## NbN in P-6m2, Na migration by the vacancy mechanism, on Nb's site, paired with a vacancy of Nb
optB86b-vdW on r2SCAN geometries results
remark: not checked against measurements; a structure wasn't relaxed in its final electronic state; activation energies built on it missed their lab check
migration barrier (within the (001) plane): 2.58 eV
upper bound on the migration barrier (in all three dimensions): 3.74 eV
top of the highest hop in which the guest moves (above the lowest guest-vacancy pair): 0.69 eV